SrGa$_{4}$O$_{7}$ (space group Pmn2$_{1}$)
functional: r²SCAN
bandgap pressure coefficient α$_{P}$: 14.7 meV/GPa
calculated hydrostatic deformation potential of the gap (dE_g/dlnV): -0.54 eV
calculated dE_g^dir/d ln V: -0.37 eV
bulk modulus B: 36.9 GPa

K$_{2}$BaThS$_{4}$ (space group P2/m)
functional: r2SCAN+rVV10
E$_{form}$: -2.07 eV atom⁻¹

BaSn(OH)$_{6}$ (space group P2$_{1}$/c)
functional: r²SCAN
second-order elastic constant C$_{44}$: 28.3 GPa
second-order elastic constant C$_{55}$: 21.3 GPa
second-order elastic constant C$_{66}$: 25.1 GPa
second-order elastic constant C$_{15}$: -0.8 GPa
second-order elastic constant C$_{25}$: 0.9 GPa
second-order elastic constant C$_{35}$: 8.1 GPa

CaCoPdSi$_{2}$ (space group I$\bar{4}$m2)
functional: r²SCAN
plasma frequency ω$_{p}$: 3.48 eV
rms Fermi velocity ⟨v_F²⟩^(1/2): 4.37 ×10⁵ m/s
product of resistivity and mean free path: 18.9 ×10⁻¹⁶ Ω m²
min. plasma freq.: 3.40 eV
highest plasma frequency ω$_{p}$ in any direction: 3.63 eV
ρλ along the most favorable axis: 18.9 ×10⁻¹⁶ Ω m²

AgCoScF6 (space group P-31c)
functional: r2SCAN+U
average QTAIM charge of Ag: 0.83 e
average QTAIM charge of Co: 1.54 e
average QTAIM charge of Sc: 2.24 e
average QTAIM charge of F: -0.77 e

Ca$_{6}$Bi$_{3}$P (space group C2/m)
functional: r2SCAN+rVV10 shifted to the HSE06 gap
refractive index at 589 nm for light polarized at 19° to a: 3.59
refractive index for 589 nm light polarised parallel to the b-axis: 3.74
refractive index at 589 nm at 14° to the c axis: 4.06

YScTe (space group P4/nmm)
functional: r2SCAN+rVV10
E$_{form}$: -1.06 eV atom⁻¹

C$_{2}$H$_{8}$N$_{6}$NiS$_{2}$ (space group P2$_{1}$/c)
functional: r2SCAN+rVV10
energy separation between the two highest valence bands: 0.00 eV